DFT results

When single Sc atom on freestanding 1T-PtS2 monolayer with one S vacancy in the top S layer is calculated with rev-vdW-DF2 on r2SCAN+rVV10 geometries (remark: the same calculation in r2SCAN+rVV10 missed its lab check; at its deepest site the atom has taken the place of one Pt, which it pushed off; a lower state that displaces an atom of the sheet isn't counted), the −ΔE_ads at the most stable site, relative to the free atom is 6.00 eV and the energy at the most stable site relative to an adatom on the pristine sheet is -1.66 eV.
We ran r2SCAN on an interstitial Si atom in rhombohedral BaTiO3 in R3m, #160 and found that its silicon Bader net charge at a total defect charge of +4 is 3.18 e and its silicon Bader net charge at a total defect charge of +2 is 2.54 e.
When F atom adsorbed on Ru(0001) at an O precoverage of 3.9 nm⁻² (A = 1.02 nm²) is calculated with rev-vdW-DF2 (remark: this method missed its lab check on clean surfaces), the adsorption energy E_ads (negative = bound) is -4.21 eV and the change in adsorbate binding energy from the clean surface (positive = weakened, negative = strengthened) is 0.07 eV.
When an In atom (neighbours O at 2.13, 2.15, 2.19 and 2.20 Å; H at 1.74 Å; nearest metal Zn at 3.15 Å; 1.74 Å from the defect) at an O vacancy holding two H (charge 0; as two H on metals; the missing O was bonded to 1 In and 2 Zn; nearest metals Zn at 2.0 Å, In at 2.1 Å, Zn at 2.3 Å, In at 3.4 Å and In at 3.4 Å) in amorphous InZnO_x (In/Zn = 2/1) is calculated with LAK on r2SCAN geometries (remark: such values missed their lab check, which had only other elements; a learned potential made the glass), the ¹¹⁵In nuclear quadrupole coupling constant (C_Q) is -258 MHz and the asymmetry ηQ of the quadrupole coupling tensor is 0.36.